[PET-OMat-S+D3(BJ) (machine-learned potential)] rhombohedral La2Se3 (R-3m, #166): compression modulus = 32 GPa
[PET-OMat-S (machine-learned potential)] trigonal In4Al2As3Sb3 (P3m1, #156): compression modulus = 45 GPa
[PET-OMat-S (machine-learned potential)] rhombohedral MgMnTe2 (R3m, #160) (remark: not the ground state): compression modulus = 37 GPa
[PET-OMat-S (machine-learned potential)] MnFeNi4Pd2 (P-4m2): compression modulus = 162 GPa